Calculated properties

Formula & Space group & System & Theory & Work function [eV] \\
\hline
Nb$_{3}$Te(310) slab & Pm-3n & - & LDA & 4.16 \\
TiCoPt(110) slab & I4mm & - & r²SCAN & 4.49 \\
ScNi$_{5}$(11-22) slab & P6/mmm & - & r²SCAN & 4.25 \\
ordered Hf$_{0.8}$Zr$_{0.2}$N(310) slab & I4/m & - & PBEsol & 2.33 \\
Pd2Sb & Cmc21 & (150) surface & r²SCAN & 4.68 \\
ZrTaSi(112) slab & Pnma & - & r²SCAN & 4.03 \\
TlAgO$_{2}$(01-12) slab & R-3m & - & r2SCAN+rVV10 & 5.58 \\
Pd$_{4}$Cu$_{3}$Sb(112) slab & P4/mmm & - & r2SCAN+rVV10 & 4.92 \\
TbNi2B2C & I4/mmm & (110) surface, no spin & r²SCAN & 3.72 \\
Nb5Ge4 & Pnma & (100) surface & r²SCAN & 4.04 \\
GdZnGa(11-24) slab & P6$_{3}$/mmc & - & r²SCAN & 3.53 \\
LiCuIn$_{4}$(103) slab & I4/mcm & - & r²SCAN & 3.85 \\
VNi2Ir & P4/mmm & (221) surface & r²SCAN & 4.88 \\
KSrTa$_{2}$O$_{6}$(101) slab & P4/mmm & - & r2SCAN+rVV10 & 2.47 \\
C54 TiGe$_{2}$(111) slab & Fddd & - & LDA & 4.59 \\
TiW$_{3}$(010) slab & Immm & - & r²SCAN & 4.77 \\